Sn4SiS6 in Cc by r²SCAN+rVV10 → E_above_hull 105 meV per atom, cohesive energy of the solid 3.86 eV/atom, calculated density 3.83 g cm⁻³, formation energy with SOC -0.475 eV/atom
NaSr$_2$ReO$_6$ in P2$_1$/c, No. 14 by r²SCAN → avg. Bader vol. (Na) 7.4 Å^3, avg. Bader vol. (Sr) 16.5 Å^3, avg. Bader vol. (Re) 8.4 Å^3, avg. Bader vol. (O) 14.3 Å^3
YPbSn in Cmcm, No. 63 by r²SCAN → avg. Bader vol. (Y) 17.8 Å^3, avg. Bader vol. (Pb) 31.4 Å^3, avg. Bader vol. (Sn) 33.5 Å^3
Cs$_2$NiCrSe$_4$ in C2/c, No. 15 by r²SCAN+rVV10 → Ni quadrupolar coupling constant C$_Q$ (absolute value) 37.7 MHz, highest ν$_{NQR}$(Ni) 18.9 MHz, electric field gradient V$_{zz}$ at Cr -4.51 ×10²¹ V/m², (V$_{xx}$ − V$_{yy}$)/V$_{zz}$ at the Cr site 0.34, Cr quadrupolar coupling constant C$_Q$ (absolute value) 16.4 MHz, highest ν$_{NQR}$(Cr) 8.34 MHz